{"compound": "amorphous In-Zn-O with In:Zn = 1:2", "system": "O atom (bonded to 2 In and 2 Zn; 3.29 Å from the defect) at interstitial H (charge +1; as a hydroxyl; nearest metals Zn at 2.4 Å, Zn at 2.5 Å, In at 2.7 Å, In at 2.7 Å and Zn at 3.0 Å)", "method": "HSE06 on r²SCAN geometries", "remark": "such values missed their lab check; a learned potential made the glass", "¹⁷O QCC (C_Q) [MHz]": -1.82}
{"compound": "amorphous indium gallium zinc oxide with an atomic ratio of In:Ga:Zn = 1:4:1", "system": "O atom (neighbours Ga at 1.84 Å (which has 4 O), Ga at 1.86 Å (4 O), Zn at 2.01 Å (4 O); 2.18 Å from the defect) at an O vacancy (charge +2; the missing O was bonded to 2 Ga and 1 Zn; nearest metals Ga at 2.0 Å, Ga at 2.3 Å, Ga at 2.6 Å, Zn at 2.7 Å and In at 3.4 Å)", "method": "LAK on r²SCAN geometries", "remark": "such values missed their lab check; a learned potential made the glass; includes a lasting rearrangement of the glass", "¹⁷O QCC (C_Q) [MHz]": 3.64, "asymmetry parameter η of the electric field gradient tensor": 0.20}
{"compound": "amorphous In-Ga-Zn oxide (In:Ga:Zn = 3:2:1)", "system": "O atom (bonded to 3 In; 3.71 Å from the defect) at an O vacancy (charge 0; the missing O was bonded to 2 In, 1 Ga and 1 Zn; nearest metals Zn at 1.5 Å, Ga at 1.7 Å, In at 2.2 Å, In at 2.7 Å and In at 3.2 Å)", "method": "HSE06 on r²SCAN geometries", "remark": "such values missed their lab check; a learned potential made the glass", "¹⁷O QCC (C_Q) [MHz]": 5.32}
{"compound": "amorphous In-Zn-O with In:Zn = 1:5", "system": "O atom (of a hydroxyl; neighbours Zn at 2.04 Å (which has 4 O), Zn at 2.06 Å (4 O), Zn at 2.09 Å (4 O); H at 0.977 Å; 0.98 Å from the defect) at interstitial H (charge -1; as a hydroxyl; nearest metals Zn at 2.4 Å, Zn at 2.4 Å, Zn at 2.5 Å, Zn at 2.6 Å and Zn at 2.6 Å)", "method": "HSE06 on r²SCAN geometries", "remark": "such values missed their lab check; a learned potential made the glass; it may ionize in a larger cell; metals trap two of the electrons, and in HSE06 such forms are almost never as stable as charge +1; includes a lasting rearrangement of the glass", "¹⁷O QCC (C_Q) [MHz]": -6.04, "asymmetry parameter η of the electric field gradient tensor": 0.43}
{"compound": "amorphous In-Ga oxide (In:Ga = 3:1)", "system": "O atom (bonded to 3 In and 1 Ga; 2.58 Å from the defect) at an O vacancy with one H 2.3 Å away (charge -1; as H on metal; the missing O was bonded to 3 In; the metals nearest to the vacant site are In at 1.3 Å, In at 2.0 Å, In at 2.5 Å, In at 3.7 Å and In at 3.8 Å)", "method": "HSE06 on r²SCAN geometries", "remark": "such values missed their lab check; a learned potential made the glass; the structure isn't a minimum in HSE06; it may ionize in a larger cell; metals trap two of the electrons, and in HSE06 such forms are almost never as stable as charge +1", "¹⁷O QCC (C_Q) [MHz]": 2.71}
{"compound": "amorphous In-Ga oxide (In:Ga = 1:2)", "system": "O atom (bonded to 3 Ga; 2.74 Å from the defect) at an O vacancy holding one H (charge -1; as H on metal; the missing O was bonded to 1 In and 2 Ga; nearest metals Ga at 1.8 Å, In at 2.1 Å, Ga at 2.4 Å, In at 3.0 Å and Ga at 3.6 Å)", "method": "HSE06 on r²SCAN geometries", "remark": "such values missed their lab check; a learned potential made the glass; it may ionize in a larger cell; metals trap two of the electrons, and in HSE06 such forms are almost never as stable as charge +1", "¹⁷O QCC (C_Q) [MHz]": 4.88}
{"compound": "amorphous Ga-Zn-O with Ga:Zn = 1:2", "system": "O atom (bonded to 2 Ga and 1 Zn; 2.86 Å from the defect) at an O vacancy (charge 0; the missing O was bonded to 1 Ga and 2 Zn; nearest metals Ga at 1.5 Å, Zn at 1.5 Å, Zn at 1.9 Å, Ga at 3.0 Å and Zn at 3.3 Å)", "method": "LAK on r²SCAN geometries", "remark": "such values missed their lab check; a learned potential made the glass", "¹⁷O QCC (C_Q) [MHz]": 4.14}
{"compound": "amorphous In-Ga-Zn oxide (In:Ga:Zn = 5:1:6)", "system": "O atom (bonded to 3 In and 1 Zn; 2.91 Å from the defect) at an O vacancy with one H 3.3 Å away (charge -1; as H on metal; the missing O was bonded to 2 In and 2 Zn; the metals nearest to the vacant site are In at 1.6 Å, Zn at 1.8 Å, Zn at 2.0 Å, Zn at 2.3 Å and Zn at 3.6 Å)", "method": "LAK on r²SCAN geometries", "remark": "such values missed their lab check; a learned potential made the glass; it may ionize in a larger cell; metals trap two of the electrons, and in HSE06 such forms are almost never as stable as charge +1", "¹⁷O QCC (C_Q) [MHz]": -1.20}
{"compound": "amorphous In-Zn-O with In:Zn = 1:1", "system": "O atom (bonded to 3 In; to 3 In and 1 Zn without the defect; 2.84 Å from the defect) at an O vacancy (charge +2; the missing O was bonded to 2 In and 2 Zn; nearest metals In at 2.1 Å, In at 2.2 Å, Zn at 2.4 Å, Zn at 2.7 Å and Zn at 3.3 Å)", "method": "HSE06 on r²SCAN geometries", "remark": "such values missed their lab check; a learned potential made the glass; the sign means little, as η is near 1", "¹⁷O QCC (C_Q) [MHz]": 2.50}
{"compound": "amorphous indium gallium zinc oxide with an atomic ratio of In:Ga:Zn = 2:3:1", "system": "O atom (bonded to 2 In, 1 Ga and 1 Zn; 2.98 Å from the defect) at an O vacancy holding one H (charge -1; as H on metal; the missing O was bonded to 2 In, 1 Ga and 1 Zn; nearest metals In at 2.1 Å, Zn at 2.1 Å, Ga at 2.3 Å, In at 2.9 Å and Ga at 3.4 Å)", "method": "r2SCAN", "remark": "such values missed their lab check; a learned potential made the glass; it may ionize in a larger cell; metals trap two of the electrons, and in HSE06 such forms are almost never as stable as charge +1", "¹⁷O QCC (C_Q) [MHz]": 5.12, "asymmetry parameter η of the electric field gradient tensor": 0.27}
{"compound": "amorphous In-Ga-O with In:Ga = 1:5", "system": "O atom (bonded to 2 In and 2 Ga; to 1 In and 2 Ga without the defect; 2.43 Å from the defect) at interstitial H (charge -1; as H on metal; nearest metals Ga at 1.6 Å, Ga at 2.3 Å, Ga at 2.4 Å, Ga at 2.8 Å and Ga at 3.0 Å)", "method": "r2SCAN", "remark": "such values missed their lab check; a learned potential made the glass; usually not the lowest form at this charge; the sign means little, as η is near 1", "¹⁷O QCC (C_Q) [MHz]": -2.00, "asymmetry parameter η of the electric field gradient tensor": 0.92}
{"compound": "amorphous In2O3", "system": "O atom (bonded to 3 In; 2.52 Å from the defect) at an O vacancy holding two H (charge 0; as two H on metals; the missing O was bonded to 3 In; nearest metals In at 2.2 Å, In at 2.3 Å, In at 2.4 Å, In at 3.2 Å and In at 3.2 Å)", "method": "LAK on r²SCAN geometries", "remark": "such values missed their lab check; a learned potential made the glass", "¹⁷O QCC (C_Q) [MHz]": 4.73}
{"compound": "amorphous Ga-Zn-O with Ga:Zn = 2:1", "system": "O atom (bonded to 3 Ga at 1.84 to 1.91 Å), defect-free, quenched sample 8", "method": "HSE06 on r²SCAN geometries", "remark": "such values missed their lab check; a learned potential made the glass", "¹⁷O QCC (C_Q) [MHz]": 5.35}
{"compound": "non-crystalline InGaZnO4 formed by cooling at 3 kelvin per picosecond", "system": "O atom (bonded to 1 In, 1 Ga and 1 Zn; 3.42 Å from the defect) at an O vacancy holding one H (charge -1; as H on metal; the missing O was bonded to 1 In, 1 Ga and 1 Zn; nearest metals Ga at 1.6 Å, In at 1.9 Å, Zn at 1.9 Å, Ga at 3.2 Å and In at 3.5 Å)", "method": "HSE06 on r²SCAN geometries", "remark": "such values missed their lab check; a learned potential made the glass; metals trap two of the electrons, and in HSE06 such forms are almost never as stable as charge +1; includes a lasting rearrangement of the glass; the sign means little, as η is near 1", "¹⁷O QCC (C_Q) [MHz]": -3.18}
{"compound": "amorphous indium gallium zinc oxide with an atomic ratio of In:Ga:Zn = 2:1:3", "system": "O atom (bonded to 4 Zn at 1.95 to 2.04 Å), defect-free, quenched sample 4", "method": "HSE06 on r²SCAN geometries", "remark": "such values missed their lab check; a learned potential made the glass", "¹⁷O QCC (C_Q) [MHz]": 2.90}
{"compound": "amorphous indium gallium zinc oxide with an atomic ratio of In:Ga:Zn = 10:1:1", "system": "O atom (bonded to 4 In at 2.12 to 2.38 Å), defect-free, quenched sample 6", "method": "r2SCAN", "remark": "such values missed their lab check; a learned potential made the glass", "¹⁷O QCC (C_Q) [MHz]": 1.50, "asymmetry parameter η of the electric field gradient tensor": 0.89}
{"compound": "amorphous In-Zn-O with In:Zn = 1:3", "system": "O atom (bonded to 2 In and 2 Zn; 3.90 Å from the defect) (the lower in coupling of 2 such) at an O vacancy with one H 4.1 Å away (charge -1; as H on metal; the missing O was bonded to 1 In and 3 Zn; the metals nearest to the vacant site are In at 1.4 Å, Zn at 1.8 Å, Zn at 2.1 Å, Zn at 2.7 Å and Zn at 3.3 Å)", "method": "r2SCAN", "remark": "such values missed their lab check; a learned potential made the glass; it may ionize in a larger cell; metals trap two of the electrons, and in HSE06 such forms are almost never as stable as charge +1; the sign means little, as η is near 1", "¹⁷O QCC (C_Q) [MHz]": -2.63, "asymmetry parameter η of the electric field gradient tensor": 0.98}
{"compound": "amorphous Ga-Zn-O with Ga:Zn = 1:1", "system": "O atom (bonded to 2 Ga and 2 Zn; 2.57 Å from the defect) at an O vacancy with one H 2.5 Å away (charge -1; as H on metal; the missing O was bonded to 1 Ga and 2 Zn; the metals nearest to the vacant site are Ga at 1.6 Å, Zn at 1.7 Å, Zn at 2.2 Å, Ga at 2.9 Å and Ga at 3.3 Å)", "method": "HSE06 on r²SCAN geometries", "remark": "such values missed their lab check; a learned potential made the glass; metals trap two of the electrons", "¹⁷O QCC (C_Q) [MHz]": 2.07}
{"compound": "amorphous indium gallium zinc oxide with an atomic ratio of In:Ga:Zn = 2:1:2", "system": "O atom (bonded to 1 Ga and 3 Zn; 3.34 Å from the defect) at an O vacancy (charge +2; the missing O was bonded to 2 In and 1 Zn; nearest metals In at 1.7 Å, In at 2.4 Å, Zn at 2.8 Å, Ga at 3.1 Å and Zn at 3.5 Å)", "method": "HSE06 on r²SCAN geometries", "remark": "such values missed their lab check; a learned potential made the glass", "¹⁷O QCC (C_Q) [MHz]": 1.91}
{"compound": "amorphous Ga-Zn-O with Ga:Zn = 1:5", "system": "O atom (bonded to 1 Ga and 2 Zn; 3.64 Å from the defect) at interstitial H (charge -1; as H on metal; nearest metals Zn at 1.7 Å, Zn at 1.7 Å, Ga at 2.9 Å, Zn at 3.2 Å and Zn at 3.2 Å)", "method": "LAK on r²SCAN geometries", "remark": "such values missed their lab check; a learned potential made the glass; usually not the lowest form at this charge", "¹⁷O QCC (C_Q) [MHz]": 4.33}
{"compound": "amorphous In-Ga-O with In:Ga = 1:1", "system": "O atom (neighbours Ga at 1.98 Å (which has 5 O), In at 2.03 Å (4 O), In at 2.16 Å (5 O); 2.78 Å from the defect) at an O vacancy (charge +2; the missing O was bonded to 1 In and 2 Ga; nearest metals In at 2.4 Å, Ga at 2.9 Å, In at 3.3 Å, Ga at 3.4 Å and Ga at 3.5 Å)", "method": "HSE06 on r²SCAN geometries", "remark": "such values missed their lab check; a learned potential made the glass; includes a lasting rearrangement of the glass", "¹⁷O QCC (C_Q) [MHz]": 6.13, "asymmetry parameter η of the electric field gradient tensor": 0.56}
{"compound": "amorphous In-Zn oxide (In:Zn = 2:1)", "system": "O atom (bonded to 3 In; 3.75 Å from the defect) at two interstitial H from a split H2 (charge 0; as one H on metal and a hydroxyl; the metals nearest to either H are Zn at 1.6 Å, Zn at 1.7 Å, In at 2.6 Å, Zn at 2.6 Å and In at 2.6 Å)", "method": "r2SCAN", "remark": "such values missed their lab check; a learned potential made the glass", "¹⁷O QCC (C_Q) [MHz]": 2.44, "asymmetry parameter η of the electric field gradient tensor": 0.34}
{"compound": "amorphous indium gallium zinc oxide with an atomic ratio of In:Ga:Zn = 3:1:2", "system": "O atom (bonded to 3 In and 1 Ga; to 2 In and 1 Ga without the defect; 2.80 Å from the defect) at an O vacancy (charge 0; the missing O was bonded to 4 In; nearest metals In at 2.0 Å, In at 2.1 Å, In at 2.2 Å, In at 2.6 Å and Ga at 3.5 Å)", "method": "r2SCAN", "remark": "such values missed their lab check; a learned potential made the glass; includes a lasting rearrangement of the glass", "¹⁷O QCC (C_Q) [MHz]": -3.16, "asymmetry parameter η of the electric field gradient tensor": 0.48}
{"compound": "amorphous In-Ga-O with In:Ga = 2:1", "system": "O atom (bonded to 2 In and 2 Ga; to 1 In and 2 Ga without the defect; 3.25 Å from the defect) at an O vacancy holding one H (charge -1; as H on metal; the missing O was bonded to 2 In and 1 Ga; nearest metals Ga at 1.6 Å, In at 1.9 Å, In at 2.4 Å, In at 3.1 Å and Ga at 3.1 Å)", "method": "r2SCAN", "remark": "such values missed their lab check; a learned potential made the glass; metals trap two of the electrons, and in HSE06 such forms are almost never as stable as charge +1", "¹⁷O QCC (C_Q) [MHz]": 2.22, "asymmetry parameter η of the electric field gradient tensor": 0.44}